HSE predicts that the (001) face of FeY2C2 (space group C2/m, #12) (11.3 Å film) (remark: doubtful: it includes the strain energy of another functional's geometry) has a surface formation energy of 1.89 J m-2.

AM05 predicts that the (100) face of D022-Ni3Ti (7.1 Å film) (remark: doubtful: it includes the strain energy of another functional's geometry) has a surface formation energy of 3.01 J m-2.

r²SCAN predicts that the (101) face of PdNb2Zr2 (space group I4/mmm, #139) (9.8 Å film) has a surface formation energy of 2.22 J m-2.

r²SCAN gives the (11-20) face of CoFe7 (space group P-6m2, #187) (6.1 Å film) (remark: doubtful: this method may have relaxed the cell to another structure than the given one) a surface formation energy of -0.74 J m-2.

GGA-PBEsol gives the (010) face of Cd3PbS4 (space group Cm, #8) (4.2 Å film) (remark: doubtful: this method may have relaxed the cell to another structure than the given one) a surface formation energy of 0.30 J m-2.

MS-B86bl gives the (101) face of ZnTi (space group P4/mmm, #123) (18.0 Å film) (remark: doubtful: it includes the strain energy of another functional's geometry) a surface formation energy of 1.88 J m-2.

EAM (force field) gives the (010) surface of TiAl (space group Pmma) (9.7 Å film) a surface formation energy of 1.13 J m-2.

r²SCAN gives the (101) face of Zn2Cu4Y (space group I4/mmm, #139) (7.8 Å film) a surface formation energy of 1.59 J m-2.

GGA-PBEsol gives the (001) face of CuPd8Ge2 (space group Immm, #71) (17.2 Å film) a surface formation energy of 1.67 J m-2.

HSE gives the (110) face of tetratantalum hafnium pentacarbide (space group I4/m, #87) (10.0 Å film) (remark: doubtful: it includes the strain energy of another functional's geometry) a surface formation energy of 2.79 J m-2.

MACE-MPA-0 (machine-learned potential) gives the (001) face of alpha-TeVO4 (18.1 Å film) a surface formation energy of 0.42 J m-2.

optB88-vdW gives the (100) surface of ScRhPtIn (space group I-4m2) (8.5 Å film) (remark: doubtful: it includes the strain energy of another functional's geometry) a surface formation energy of 1.54 J m-2.

MACE-MPA-0 (machine-learned potential) gives the (110) face of β-nickel(II) pyrophosphate (9.9 Å film) (remark: not the ground state) a surface formation energy of 0.50 J m-2.

r²SCAN predicts that the (001) face of indium(III) phosphide (space group P42/mnm, #136) (18.7 Å film) has a surface formation energy of 0.70 J m-2. Measurements on InP (F-43m) find a surface energy of 0.86 J/m² ((110) face, fracture surface energy).

GGA-PBEsol gives the (100) face of MnTiSb (space group P4/nmm, #129) (8.1 Å film) a surface formation energy of 1.75 J m-2.

PET-OMat-S (machine-learned potential) predicts that the (11-20) surface of CaZn2Bi2 (space group P-3m1) (9.1 Å film) has a surface formation energy of 0.28 J m-2.

PET-MAD-S 1.6 (machine-learned potential) gives the (11-20) surface of RbSbTe2 (space group R3m) (6.7 Å film) a surface formation energy of 0.29 J m-2.

rev-vdW-DF2 predicts that the (10-11) face of AuPd2Si4 (space group R-3m, #166) (10.0 Å film) (remark: doubtful: it includes the strain energy of another functional's geometry) has a surface formation energy of 1.05 J m-2.

TPSS gives the (010) surface of GeS2 (space group Fdd2) (9.4 Å film) (remark: doubtful: it includes the strain energy of another functional's geometry) a surface formation energy of 0.24 J m-2.

MACE-MPA-0 (machine-learned potential) gives the (11-20) face of In2TaTi3C2 (space group P3m1, #156) (7.8 Å film) a surface formation energy of 2.02 J m-2.

PET-OMat-S (machine-learned potential) gives the (110) face of high-pressure orthorhombic iron tetraphosphide (8.9 Å film) a surface formation energy of 1.17 J m-2.

r²SCAN predicts that the (110) face of ytterbium(II) bromide (space group Pbcn, #60) (10.1 Å film) has a surface formation energy of 0.23 J m-2.

LDA gives the (111) face of L12 titanium trialuminide (space group Pm-3m, #221) (6.8 Å film) (remark: doubtful: it includes the strain energy of another functional's geometry) a surface formation energy of 1.29 J m-2.

GGA-PBEsol predicts that the (100) face of ordered Cd0.2Zn0.8S0.8Se0.2 (space group I-4m2, #119) (7.8 Å film) has a surface formation energy of 0.47 J m-2.